the reaction Al(N(CH3)2)2(acac)* → Al(N(CH3)2)(acac)* + N(CH3)2* on Al/Cu-terminated θ-CuAl2(101) (acac: acetylacetonate) was studied in rev-vdW-DF2 (remark: this method missed its lab check), where its activation barrier relative to the adsorbed reactant equals 0.16 eV and its Ea,app (from the gas-phase reactant) equals -1.99 eV.
the reaction TiO(CH3CH(CH3)O)3* → TiO(CH3CH(CH3)O)2* + CH3CH(CH3)O* on N/Ti-terminated TiN(100) was studied in RPBE//rev-vdW-DF2, where its activation barrier relative to the adsorbed reactant equals 1.35 eV.
Within optB88-vdW//rev-vdW-DF2, MoOCl3* → MoCl3* + O* on Mo(110) precovered with 10.7 NH/nm² (1.12 nm² cell) (remark: the same calculation in rev-vdW-DF2 missed its lab check on clean surfaces' barriers; the layer rearranges into a higher form than its reference, and a lower one may exist; it may split as it lands; further bonds break past the saddle) is found to have an activation barrier relative to the adsorbed reactant of 1.19 eV.
Within optB88-vdW//rev-vdW-DF2, the reaction Al(EtCp)(CH3)* → Al(EtCp)* + CH3* on Al-terminated NiAl(100) (remark: the same calculation in rev-vdW-DF2 missed its lab check; an adsorbate's ring lies on the surface, and has nearly left its metal) is found to have an activation barrier relative to the adsorbed reactant of 0.77 eV.
CHCHCCHCHCHCC(ads) → CHCCHCHCHCC(ads) + CH(ads) on Rh(100) was studied in optB88-vdW//rev-vdW-DF2 (remark: the same calculation in rev-vdW-DF2 missed its lab check), where its activation barrier relative to the adsorbed reactant equals 1.30 eV.
HCl* → Cl* + H* bond scission on Si-terminated NiSi2 (111) pre-covered with 5.2 Cl nm⁻² (1.15 nm² cell) was studied in RPBE//rev-vdW-DF2, where its activation barrier relative to the adsorbed reactant equals 0.49 eV, its Ea,rev (from separately adsorbed products) equals 1.34 eV and its difference in gas-referenced transition-state energy between the covered and clean surfaces (covered − clean) equals 0.08 eV.
C2H5* → C2H4* + H* on η2-CuAl(001) (Al/Cu-terminated, axis convention b < c < a) was studied in RPBE//rev-vdW-DF2, where its activation barrier relative to the adsorbed reactant equals 1.49 eV.
Within RPBE//rev-vdW-DF2, the dissociation of AlH(CH3)2* into AlH(CH3)* and CH3* on the Al/Sc-terminated Al3Sc(111) surface precovered with 10.3 Sc atoms per nm² (1.16 nm² cell) (remark: the program warned about an electronic state; it may split as it lands; further bonds break past the saddle) is found to have an activation barrier relative to the adsorbed reactant of 0.39 eV.
Within RPBE//rev-vdW-DF2, the dissociation of Si3H8* into SiH3SiHSiH3* and H* on the Si-terminated NbSi2(10-12) surface precovered with 13.7 Si atoms/nm² (1.53 nm² cell) (remark: the layer has a lower arrangement that the search missed; the reactant is unbound in this method, so this means little) is found to have an activation barrier relative to the adsorbed reactant of 0.73 eV.
Within RPBE//rev-vdW-DF2, the reaction AlH(CH3)Cl* → AlH(CH3)* + Cl* on Al/Ru-terminated RuAl(110) is found to have an activation barrier relative to the adsorbed reactant of 0.13 eV and an Ea,app (from the gas-phase reactant) of -1.98 eV.
the reaction Si3H8* → SiH3SiH2* + SiH3* on Si-terminated tetragonal MoSi2(112) precovered with 1.8 C6H6 per nm² (1.65 nm² cell) was studied in r2SCAN+rVV10//rev-vdW-DF2 (remark: the same calculation in rev-vdW-DF2 missed its lab check on clean surfaces' barriers; only an estimate, as no saddle converged), where its activation barrier relative to the adsorbed reactant equals 0.93 eV and its Ea,app (from the gas-phase reactant) equals 0.30 eV.
Within optB88-vdW//rev-vdW-DF2, the reaction CN* → C* + N* on Ru/Si-terminated CsCl-type RuSi(110) precovered with 14.4 Si per nm² (0.97 nm² cell) (remark: the same calculation in rev-vdW-DF2 missed its lab check on clean surfaces' barriers; the surface itself rearranges; an adsorbed state may be short-lived; only an estimate, as no saddle converged) is found to have an activation barrier relative to the adsorbed reactant of 1.41 eV.